First-principles data

TiVRu$_2$N$_2$ [Imm2] by PET-OMAD-S (machine-learned potential) => softest optical mode frequency at q = 0 (negative if unstable) 85.91 cm-1
rock-salt InP [Fm-3m], -0.75% uniaxial strain along [111] by GFN1-xTB (tight binding) => softest optical mode frequency at q = 0 (negative if unstable) 237.2 cm-1
Cu3Au-type NbIr$_3$, +3% [110] uniaxial strain, lateral dimensions fixed by PET-MAD-S 1.6 (machine-learned potential) => softest optical mode frequency at q = 0 (negative if unstable) 102.7 cm-1
Mg2Cd2S3Se [R3m] by GGA-PBEsol => softest optical mode frequency at q = 0 (negative if unstable) 30.38 cm-1
SnCdSe2 [P-4m2] by vdW-DF-C09 => softest optical mode frequency at q = 0 (negative if unstable) -44.96 cm-1
CaZnP [C2/m], +3% [010] uniaxial strain, lateral dimensions fixed by HSE => softest optical mode frequency at q = 0 (negative if unstable) 121.3 cm-1
Bi3GaSe6 [R3m], on the lattice of Bi3InSe6 by rVV10 => softest optical mode frequency at q = 0 (negative if unstable) -39.56 cm-1
BeMg$_3$Se$_4$ [I$\bar{4}$2m] by r²SCAN => softest optical mode frequency at q = 0 (negative if unstable) 91.31 cm-1
Sn$_2$PtSe$_6$ [P$\bar{3}$1m], (0001) biaxial strain, ε = +0.75% by r2SCAN+rVV10 => softest optical mode frequency at q = 0 (negative if unstable) 56.41 cm-1
ordered CrS$_{1.5}$Se$_{0.5}$ [P3m1], under 2 GPa by rVV10 => softest optical mode frequency at q = 0 (negative if unstable) 31.84 cm-1
silver arsenate [R3c] by GGA-PBEsol => softest optical mode frequency at q = 0 (negative if unstable) 36.16 cm-1
V$_3$RuN [Pm$\bar{3}$m] by HSE12s => softest optical mode frequency at q = 0 (negative if unstable) 82.85 cm-1